At the r2SCAN level, Ca2Al7 (space group #166) shows a crystallographic density D_x of 2.46 g/cm3, a formation energy ΔE_cp relative to the most competing phases of 23 meV atom⁻¹, a cohesive energy per atom of 3.48 eV per atom and an electronic DOS g(E_F) of 0.40 per eV per atom.
At the r2SCAN level, LaCu2Sn2 (space group #129) shows a crystallographic density D_x of 7.79 g/cm3, a formation energy ΔE_cp relative to the most competing phases of -22 meV atom⁻¹, a cohesive energy per atom of 4.15 eV per atom and an electronic DOS g(E_F) of 0.36 per eV per atom.
According to r2SCAN, Nd2Ga2Te (space group #166) has a crystallographic density D_x of 6.99 g/cm3, a formation energy ΔE_cp relative to the most competing phases of -57 meV atom⁻¹ and an electronic DOS g(E_F) of 0.20 per eV per atom.
According to r2SCAN, Mg3Ni4Si4N3 (space group #139) has a crystallographic density D_x of 4.42 g/cm3, a formation energy ΔE_cp relative to the most competing phases of 297 meV atom⁻¹, a cohesive energy per atom of 4.63 eV per atom and an electronic DOS g(E_F) of 0.19 per eV per atom.